First-principles data

Q: What does PBEsol give for CoNi4Ru3 (space group P2/m, No. 10)?
A: The shortest distance from Ru to its first shell of neighbours is 2.510 Å and the longest distance from Ru to its first shell of neighbours is 2.576 Å.

Task: estimate the PBE result for LaYRu4Sb4 (space group C2/m).
Answer: shortest distance from Ru to its first shell of neighbours 2.564 Å and longest distance from Ru to its first shell of neighbours 2.596 Å

Q: What does r2SCAN give for RhRu (space group C2, No. 5)?
A: The shortest distance from Ru to its first shell of neighbours is 2.645 Å and the longest distance from Ru to its first shell of neighbours is 2.713 Å.

Q: What does r2SCAN give for Co3NiRuSi10 (space group Cm, No. 8)?
A: The shortest distance from Ru to its first shell of neighbours is 2.410 Å and the longest distance from Ru to its first shell of neighbours is 2.441 Å.

Task: estimate the LDA result for AgO3Ru (space group Fd-3m, No. 227) (+1.5% uniaxial strain along [111]) (remark: doubtful).
Answer: shortest distance from Ru to its first shell of neighbours 1.897 Å

Q: What does PBEsol give for Co2CuRu (space group C2/m, No. 12) (remark: not the ground state)?
A: The shortest distance from Ru to its first shell of neighbours is 2.509 Å and the longest distance from Ru to its first shell of neighbours is 2.530 Å.